Calculated properties

formula & case & theory & remark & relative electronic energy of the singlet (triplet = 0) [eV] \\
\hline
gaseous Ni(NH2)⁺ & triplet, cation of: amidonickel & r²SCAN-D4//ωB97X-D3(BJ) & the singlet is spin-contaminated, so the true gap is probably about twice this & 0.33 \\